Crystal, Symmetry, System, Theory, net magnetization [μ_B/atom]
CuMn2AsSe4, Cm, -, mBJ, 0.00
copper(I) fluoride, I4/mmm, -, PBEsol, 0.04
MnCo7, P4/mmm, "under biaxial strain of +2.4% in the (001) plane, other dimensions fixed", PBE, 1.68
WMoBi2Br2, P-6m2, -, vdW-DF-cx, 0.10
Pt4GeV, P-6m2, (0001)-plane biaxial strain: -2.4%, AM05, 0.17
SrNiSi2O6, C2/c, -, PBEsol, 0.20
FePd2PtNi4, P4mm, +0.75% uniaxial strain along [001], PBE, 0.83
Re2O4Cl5, P1, -, HSE06@PBE, 0.09